First-principles data

Q: What does rev-vdW-DF2 give for a 3-atom Ir cluster on Si(110), with one H on each top Si atom (lowest form found, including any reaction with the surface) (remark: the same calculation in r2SCAN+rVV10 missed its lab check; it reacts with the surface, and a lower structure may well be missing)?
A: The cluster binding energy per atom vs. separated adatoms on the surface (positive = bound) is 1.06 eV, the formation energy per atom relative to the bulk metal is 1.04 eV and the cohesive energy per atom of the adsorbed cluster, including its bonding to the surface, vs. free atoms (positive = bound) is 6.67 eV.

Task: estimate the DFT-PBEsol result for Au6 cluster adsorbed on clean TiN(100) (lowest-energy isomer identified, without surface reaction) (remark: the same calculation in r2SCAN+rVV10 missed its lab check; a larger cell may hold a lower, longer shape).
Answer: cluster binding energy per atom vs. separated adatoms on the surface (positive = bound) 0.36 eV, dissociation energy for loss of one atom as an isolated adatom 0.45 eV, formation energy per atom relative to the bulk metal 0.79 eV, cohesive energy per atom of the adsorbed cluster, including its bonding to the surface, vs. free atoms (positive = bound) 2.94 eV, E_frag (4 + 2 atoms, fragments adsorbed) 0.74 eV and E_frag (3 + 3 atoms, fragments adsorbed) 1.02 eV

Task: estimate the r2SCAN+rVV10 result for the clean α-Al2O3(0001) surface with an adsorbed Ti_4 cluster (lowest-energy isomer identified, without surface reaction) (remark: this method missed its lab check; the flat form isn't level).
Answer: cluster binding energy per atom vs. separated adatoms on the surface (positive = bound) 0.55 eV, dissociation energy for loss of one atom as an isolated adatom 0.60 eV, formation energy per atom relative to the bulk metal 0.96 eV, cohesive energy per atom of the adsorbed cluster, including its bonding to the surface, vs. free atoms (positive = bound) 3.92 eV and E_frag (2 + 2 atoms, fragments adsorbed) 0.83 eV

Q: What does rev-vdW-DF2 give for Ti_2 adsorbed on F-covered α-cristobalite SiO2(101) (4.9 F/nm²) (lowest-energy isomer identified, without surface reaction) (remark: the same calculation in r2SCAN+rVV10 missed its lab check; rests on an intact structure that is metastable against reacting with the surface; a cluster changed between flat and heaped in this method; the flat form isn't level)?
A: The cluster binding energy per atom vs. separated adatoms on the surface (positive = bound) is 2.12 eV, the dissociation energy for loss of one atom as an isolated adatom is 4.24 eV, the formation energy per atom relative to the bulk metal is 2.99 eV and the cohesive energy per atom of the adsorbed cluster, including its bonding to the surface, vs. free atoms (positive = bound) is 2.39 eV.